Compound	System	Method	Remark	Result
β-phase Si$_3$N$_4$ (0001) surface with areal densities of 6.0 NH$_2$/nm² and 6.0 NH/nm²	band of the wag of NH2 bonded to Mo (mixed with the Mo-N stretch of NH2 bonded to Mo; one mode per cell) at the reacting site after the step N-MoCl4* + NH3 → N-MoCl3(NH2)* + HCl (earlier: MoCl5 binds at N-H and loses Cl as HCl; one surface proton had also moved), 1.5 nm² cell	rev-vdW-DF2	not checked against measurements; the product may have lower forms; less sure, as it couples to atoms that were held	infrared intensity (per cell, field normal to the surface) 10 km/mol
otherwise H-covered Ge(110)	band of the bend of GeH bonded to three Ge (4 modes per cell) at the reacting site before the step Si2H6(g) → Si2H5* + H* (at two bonded surface atoms (bare Ge and bare Ge)), 1.4 nm² cell	r2SCAN+rVV10	not checked against measurements; this method's intensities are noisy on Si and Ge, and weak ones by twofold or more	infrared intensity (per cell, field normal to the surface) 1.2 km/mol
GaN(0001) with three OH and one H$_2$O per four surface Ga atoms (one adsorbate on each)	band of the O-H stretch of weakly hydrogen-bonded OH bonded to Ga (5 modes per cell), 1.0 nm² cell	r2SCAN+rVV10	not checked against measurements; the slab has an unscreened polarization field	infrared intensity (per cell, field normal to the surface) 31 km/mol
amorphous SiO$_2$ surface carrying 4.1 × 10¹⁴ OH/cm²	band of the rock of CH3 bonded to C (mixed with the C-C stretch of CH3 bonded to C; rock of CH3 bonded to N; the lower in wavenumber of 2 such; 2 modes per cell) at the reacting site after the step O-H* + O-Hf(NEtMe)3* → (O)2Hf(NEtMe)2* + HNEtMe (earlier: Hf(NEtMe)4 binds at O-H and loses NEtMe as HNEtMe), 1.5 nm² cell	r2SCAN+rVV10	not checked against measurements; one small patch, and a learned potential made the glass; the product may have lower forms	infrared intensity (per cell, field normal to the surface) 43 km/mol
hydroxylated m-HfO$_2$($\bar{1}$11) with 2.3 terminal and 2.3 bridging OH groups per nm²	band of the skeletal bend at Hf bonded to five O (mixed with the Hf-O stretch of O bonded to C and two Hf; the lower in wavenumber of 2 such; 2 modes per cell) at the reacting site after the step O-H* + Hf(OMe)4 → O-Hf(OMe)3* + MeOH, 1.3 nm² cell	r2SCAN+rVV10	not checked against measurements; the product may have lower forms; less sure, as it couples to atoms that were held	infrared intensity (per cell, field normal to the surface) 16 km/mol
(111) face of silicon with one CH$_3$ grafted onto each outermost silicon atom	band of the Si-C stretch of CH3 bonded to Si (mixed with the motion of the slab's own bonds; 9 modes per cell), 1.2 nm² cell	r2SCAN+rVV10	not checked against measurements; this method's intensities are noisy on Si and Ge, and weak ones by twofold or more	infrared intensity (per cell, field normal to the surface) 23 km/mol
bare AlN(10-10)	band of the symmetric C-H stretch of CH3 bonded to Si (2 modes per cell) at the reacting site after the step SiMe3(NMe2) → SiMe3* + NMe2*, 0.9 nm² cell	GGA-PBEsol	not checked against measurements; the product may have lower forms; rough, from few k-points	infrared intensity (per cell, summed over both in-plane directions) 32 km/mol
hydroxylated (0001) surface of α-Al$_2$O$_3$ at a bridging OH coverage of 15.3 nm⁻²	band of the rock of CH3 bonded to Si (mixed with the bend of OH bonded to two Al; the 2nd highest in wavenumber of 3 such; 2 modes per cell) at the reacting site after the step O-H* + SiMe3Cl → O-SiMe3* + HCl, 1.4 nm² cell	r2SCAN+rVV10	not checked against measurements; the product may have lower forms	infrared intensity (per cell, field normal to the surface) 10 km/mol